an N vacancy near the interface of SiO2 on Si3N4 (model 2), 0.4 Å into the amorphous SiO2 from interface 2, at a site bonded to 3 Si
functional: HISS
remark: one site in one model; a metastable level in HSE06; the defect moves or rebonds away from this site; the same calculation in HSE06 missed its lab check
thermodynamic transition level ε(0/-1) relative to the valence band maximum of amorphous Si3N4: 2.57 eV